When surface decomposition of CH$_2$* to CH* + H* on the Si termination of TaSi$_2$(10-12) is calculated with harmonic transition-state theory on r2SCAN+rVV10//rev-vdW-DF2 (remark: the same calculation in rev-vdW-DF2 missed its lab check on barriers), the lg(k$_{rev}$/s⁻¹) at 300 °C, site-normalised, unit coverages is 6.3. When the I2-type BSF on (0001) in ZnO (zinc monoxide) in P6$_3$mc, no. 186 (ε$_{zz}$ = +3% (z ∥ plane normal), enthalpy at the corresponding fixed σ$_{zz}$, repeat distance 48 Å) is calculated with HSE06 on r2SCAN geometries (remark: not checked against measurements), the theoretical bandgap narrowing is 0.042 eV, the valence-band offset relative to the perfect crystal (positive when the edge is higher) is 0.022 eV, the conduction band offset relative to the perfect crystal (positive upward) is -0.019 eV and the theoretical band gap of the unfaulted crystal is 2.428 eV.